{"formula": "a-InGaZnO (In:Ga:Zn = 2:1:1)", "case": "O atom (neighbours Zn at 1.94 Å (which has 4 O), In at 2.06 Å (2 O), In at 2.10 Å (6 O); 3.34 Å from the defect) at an O vacancy holding one H (charge 0; as H on metal; the missing O was bonded to 1 In, 1 Ga and 1 Zn; nearest metals Ga at 1.7 Å, Zn at 1.9 Å, In at 2.5 Å, In at 3.7 Å and In at 3.9 Å)", "xc": "LAK on r²SCAN geometries", "remark": "not checked against measurements; a learned potential made the glass; it may ionize in a larger cell; this form is never the stable one in HSE06", "oxygen-17 isotropic hyperfine coupling (HFC) [MHz]": -55.2, "principal ¹⁷O HFCC (smallest in magnitude) [MHz]": -43.9, "oxygen-17 principal hyperfine parameter A of intermediate magnitude [MHz]": -44.2, "principal value of A(¹⁷O) with the largest magnitude [MHz]": -77.5}